Compound & Space group & Case & Functional & Remark & Isotropic ⁷⁵As hyperfine coupling a [MHz] & Axial ⁷⁵As hyperfine coupling b (A∥ = a + 2b) [MHz] \\
\hline
zinc-blende AsGa & #216 & Si atom occupying an As lattice site adjacent to a Ga-on-As antisite, charge +1, spin 1, about Cs symmetry, nucleus: As with 4 Ga at 2.43 to 2.47 Å, 4.03 Å from the atom with the most spin, mean of 2 alike & DD-PBE0 on HSE06 geometries & the ground state is unsure; the isotropic part lacks core polarization & 11.6 & 8.57 \\